| compound | case | functional | shortest bond from adsorbate C to surface Mo [Å] | longest C-C bond length within the adsorbate [Å] |
|---|---|---|---|---|
| cyclo[C(CH2)CHCHCHCHCH] adsorbed on Mo(110) precovered with 9.1 O per nm² | cell cross-section 1.75 nm^2 | rev-vdW-DF2 | 2.16 | 1.47 |